Calculated properties

Formula; Space group; Theory; Calculated band-gap energy [eV]
CaScCu2Ga2; P-3m1; N12; 0.00
K3Rh3TeSe5; Cm, no. 8; HSE06; 1.66